{"compound": "MnNi3", "space_group": "I4/mmm", "system": "neutral Mn on the Ni site (site 2 of 2), manganese-rich, 32 atoms/cell", "method": "PET-OMat-S (machine-learned potential)", "remark": "not the ground state", "defect formation energy [eV]": 0.3}